corundum (aluminum oxide), complex formed by a substitutional N impurity at the O site and a vacancy on the Al sublattice (N_{O}–V_{Al}), charge -3, spin 1/2, about C1 symmetry, nucleus: Al with 5 O at 1.85 to 2.00 Å and 1 N at 1.89 Å, 1.89 Å from the atom with the most spin by r2SCAN on HSE06 geometries (remark: the isotropic part lacks core polarization) → isotropic component of the aluminum-27 hyperfine interaction -30.3 MHz, b(²⁷Al) = (A∥ − A_iso)/2 0.47 MHz
wurtzite AlN in P63mc, interstitial N, charge +2, spin 1/2, about C1 symmetry, nucleus: Al with 4 N at 1.82 to 1.99 Å, 2.54 Å from the atom with the most spin by HSE06 (remark: the isotropic part lacks core polarization) → isotropic component of the aluminum-27 hyperfine interaction 32.0 MHz, b(²⁷Al) = (A∥ − A_iso)/2 5.75 MHz